First-principles data

HfTaNb [No. 107], (100) surface, 5.0 Å slab; PBEsol (remark: doubtful); DOS within ~0.2 eV of E_F: 1.038 states/eV per atom
Pb4CdTe5 [No. 12], Al substituting for Pb (Al(Pb)) (site 2 of 2), 1 in every 12 substituted; SCAN+rVV10 (remark: doubtful: it includes the strain energy of another functional's geometry); substitution energy E_sub: 0.59 eV
Sr5Bi2O2 [No. 123]; r2SCAN; direction-averaged hole mass m_h (harmonic mean): 0.220 m₀; isotropic shear modulus μ (Hill approximation): 26.73 GPa; Hill-averaged Young's modulus: 67.18 GPa; elastic constant C11: 73.54 GPa; elastic constant C12: 47.65 GPa; elastic constant C13: 21.02 GPa
Sr2FeReO6 [No. 87], (100) surface, 5.5 Å slab; r2SCAN; calculated energy band gap: 0.68 eV